DFT results

SrCa(CO3)2 (space group Pmc21) by r2SCAN → net magnetization 0.00 Bohr magnetons per atom
V2SiO7 (space group Pa-3), start: r²SCAN by G₀W₀@r2SCAN → minimum direct G0W0 band gap (r2SCAN starting point) 4.60 eV, difference between the direct and fundamental band gaps (G0W0 from r2SCAN) 0.00 eV
PaZr2 (space group Cmcm), (061) surface by r2SCAN+rVV10 → surface energy 1.91 J/m²
ThCu4Al8 (space group I4/mmm), (310) surface by r2SCAN → surface energy 1.28 J/m²